Simulation summary

Within PBE0-D3(BJ)//ωB97X-D3(BJ), the product complex of the gas-phase reaction Ti(N(CH3)2)4 + cyclo[NHSiH2NHSiH2] → Ti(cyclo[NSiH2NHSiH2])(N(CH3)2)3 + HN(CH3)2 (singlet; second reactant: a molecular model of a silazane ring of two Si; surface modeled: silicon nitride) (remark: not checked against measurements; a structure keeps a stray imaginary mode) is found to have an enthalpy at 298 K relative to the separated reactants of -70.9 kJ/mol. a single Cu adatom on a coherently strained Nb bilayer on a substrate of Ta(110) was studied in DFT (PBEsol) (remark: the same calculation in r2SCAN+rVV10 missed its lab check on metal adatoms; the added element's arrangement is assumed), where its adsorption energy from the free atom (negative if bound) equals -3.734 eV.